| crystal | symmetry | method | remark | net magnetic moment μ [μB per atom] |
|---|---|---|---|---|
| Li2Mn3NbO8 | C2/m, #12 | r2SCAN+U | - | 0.3 |
| NaMn2Br6 | C2/m, #12 | DFT-PBE | - | 0.0 |
| Sr2Co2O5 | Cmmm, #65 | DFT-HSE06 | - | 0.0 |
| Tl2Te | Fm-3m, #225 | r2SCAN+rVV10 | - | 0.0 |
| Mn4O2I3Br | Amm2, #38 | DFT-r2SCAN | - | 0.0 |
| Cs3Ag3F13 | P1 | DFT-r2SCAN | - | 0.0 |
| Cs3TbS3 | C2/m | DFT-r2SCAN | 4f moments left out | 0.0 |
| Zn3As2 | Aea2 | DFT-HSE06 | - | 0.0 |